monoclinic RbCsGe2Cl6 (Pm, no. 6) was studied in PBEsol, where its volume per atom equals 31.2 Å^3/atom.
Within PBEsol, monoclinic RbCOF3 (P21/c, no. 14) is found to have a volume per atom of 15.8 Å^3/atom.
Within LAK, HfTi3Si4 (Pmm2) is found to have a density of electronic states g(E) within roughly 0.2 eV on either side of the Fermi level of 0.498 states/eV per atom.
Within rVV10, tetragonal NbZrPb2O6 (P4mm, no. 99) is found to have a density of electronic states g(E) within roughly 0.2 eV on either side of the Fermi level of 0.489 states/eV per atom.
Within SevenNet-0 (machine-learned potential), cubic BiHgMg (F-43m, no. 216) is found to have a G_Hill of 3.27 GPa, a Young's modulus (Voigt–Reuss–Hill average) of 9.58 GPa, a C11 of 47.46 GPa, a C12 of 43.55 GPa, a C44 of 4.62 GPa and a Poisson's ratio from the Hill-averaged bulk and shear moduli of 0.464.
Within vdW-DF-C09, monoclinic TiHfSr2O6 (C2/m, no. 12) (remark: doubtful) is found to have a reciprocal of the direction-averaged inverse hole effective mass of 1.767 m_e.
Within WC, trigonal ZrSi7C8 (P3m1, no. 156) (remark: doubtful: it includes the strain energy of another functional's geometry) is found to have a formation enthalpy of -0.16 eV/atom.
γ-InSe (ε_[0001] = -1%, uniaxial) was studied in HSE06@PBE, where its calculated minimum direct band gap equals 0.765 eV. Experiment gives unstrained InSe (rhombohedral, R3m) a smallest direct gap of 1.35 eV.